Simulation summary

Within DFT (r2SCAN), orthorhombic PdSn (remark: without LO-TO splitting) is found to have a highest zone-center phonon of 186 cm-1.